Simulation summary

r²SCAN predicts that beta-Ag2Te [#14] has a states at Fermi level with spin-orbit coupling of 0.017 per eV per atom.

r²SCAN gives Ta3Se4 [#176] a states at Fermi level with spin-orbit coupling of 0.42 per eV per atom.